Simulation summary

Formula; Theory; Remark; n-type Schottky barrier height [eV]; p-type Schottky barrier height [eV]
WP2(021) [Cmc21]/ZnS(110) [F-43m] contact; r2SCAN+rVV10 with HSE06 band edges; this method failed a lab check: a barrier's change between two metals on one substrate; 1.57; 1.83
ML MoTe2 supported on Pt3Sn(111); r2SCAN+rVV10 with HSE06 band edges; this method failed a lab check: a barrier's change between two contacts, against spectra; 0.661; 0.715